Simulation summary

formula; system; method; remark; result
N vacancy close to the Si3N4/GaN interface for the two polar orientations of GaN; 3.7 Å from the Ga-face GaN (0001) interface (interface 1) into the amorphous Si3N4, bonded to 3 Si; HSE06; one site in one model; "net spin magnetic moment in charge state +1 0.00 Bohr magnetons; shortest distance between Si atoms on opposite sides of the vacancy, charge state +1 2.86 Å"
interstitial H near the interface of amorphous Hf0.5Zr0.5O2 on amorphous SiO2; 4.5 Å into the amorphous Hf0.5Zr0.5O2 from interface 1, bonded to 1 O at charge +2, bonded to 1 Hf + 1 Zr at charge -2; HSE06; one site in one model; "net spin magnetic moment in charge state +2 1 Bohr magnetons; closest-neighbor bond length of the H atom, to O, charge state +2 0.974 Å; q_IAO(H), charge state +2 0.40 e; Hirshfeld spin population of the most spin-polarized atom, O, charge state +2 0.68 Bohr magnetons"
interstitial H near the SiO2/Si(110) interface; 7.7 Å from interface 1 into the Si, q = +1: bonded to 2 Si, q = -1: bonded to 1 Si; HSE06; one site in one model; "net spin magnetic moment in charge state 0 1 Bohr magnetons; closest-neighbor bond length of the H atom, to Si, charge state 0 1.601 Å; q_IAO(H), charge state 0 -0.11 e; Hirshfeld spin population of the most spin-polarized atom, Si, charge state 0 0.22 Bohr magnetons"
near-interfacial C-site Si in the SiO2/4H-SiC(11-20) system; interface 2, 3.7 Å deep in SiC (4H polytype), site with Si coordination number 4; HSE06; one site in one model; "net spin magnetic moment in charge state 0 0.00 Bohr magnetons; d_min of the Si atom (bond to Si, q = 0) 2.153 Å; q_IAO(Si), charge state 0 -0.27 e"